Q: What does r²SCAN give for orthorhombic Ti3ZnB4 (Pmmm)?
A: The density of states within about 0.2 eV of the Fermi level is 0.183 states/eV per atom.

Q: What does r²SCAN give for rhombohedral CaScSe2 (R-3m) (cell parameters taken from CaYSe2)?
A: The density of states within about 0.2 eV of the Fermi level is 0.569 states/eV per atom, the mean Fermi velocity is 4.004 10⁵ m/s, the Drude plasma energy (mean over directions) is 3.610 eV, the Drude plasma energy (in the basal plane) is 3.943 eV, the Drude plasma energy (along c) is 2.828 eV and the resistivity times mean free path, ρλ (mean over directions) is 18.47 10⁻¹⁶ Ω m².